DFT results

According to r²SCAN, fluorine at the [1-10] tilt Σ3 (111) symmetric coincidence-site-lattice grain boundary in BCC Mo (area per solute atom of 0.69 nm²) (remark: this method missed its lab check) has a segregation energy from a substitutional site in bulk Mo (negative if bound) (most stable site) of -2.43 eV.